Calculated properties

Ti8C5 in R-3m by DFT-PBE -> volume 12.4 Å³ per atom
VHfCN in R3m by CHGNet 0.3.0 (machine-learned potential) -> volume 10.5 Å³ per atom
ScNbCo2Sn2 in R3m by DFT (LDA) -> volume 17.4 Å³ per atom
Ba2BiSe6Ta in #225 by DFT-PBE -> volume 31.0 Å³ per atom
B2Ni13Y3 in #191 by DFT-PBEsol -> volume 12.3 Å³ per atom
AsIn2P in #156, -0.5% [0001] uniaxial strain by GFN1-xTB (tight binding) -> volume 27.2 Å³ per atom
CoRu4 in #166, +2.4% (0001) biaxial strain by DFT-PBE -> volume 13.8 Å³ per atom
FeMnNi6 in #123, +1.2% (110) biaxial strain by MACE-MPA-0 (machine-learned potential) -> volume 11.5 Å³ per atom